[PET-MAD-S 1.6 (machine-learned potential)] MgSb2 [Immm]: formation energy = -0.11 eV/atom
[DFT (r2SCAN)] MgZnO2 [P3m1], -1% biaxial strain in the (0001) plane: a = 3.227 angstrom, c-axis length = 10.39 angstrom, density = 4.313 g/cm^3, mean nearest-neighbor separation = 1.964 angstrom, shortest O nearest-neighbour distance = 1.951 angstrom, longest O–neighbour distance in the first coordination sphere = 1.986 angstrom
[PET-MAD-S 1.6 (machine-learned potential)] B4GaN4P [R3m]: Voigt–Reuss–Hill shear modulus = 165.7 GPa, E_Hill = 407.6 GPa, C11 = 419.4 GPa, C12 = 135.7 GPa, C13 = 124.5 GPa, C33 = 710.6 GPa
[M08-HX] ordered In0.25Al0.75Sb [I-42m]: calculated band gap = 3.39 eV
[hybrid DFT (HSE06)] CdIn4P4Se [R3m]: a = 4.193 angstrom, c-axis length = 51.79 angstrom, density = 4.893 g/cm^3, mean nearest-neighbor separation = 2.554 angstrom, shortest P nearest-neighbour distance = 2.516 angstrom, longest P–neighbour distance in the first coordination sphere = 2.577 angstrom
[DFT (PBEsol)] AlO3Sc [R-3c]: calculated band gap = 4.00 eV
[DFT (PBEsol)] CoGe2NiSi2 [R-3m]: volume per atom = 13.7 Å^3/atom
[MS-B86bl] NOZr3 [R32]: DOS within ~0.2 eV of EF = 0.420 states/eV per atom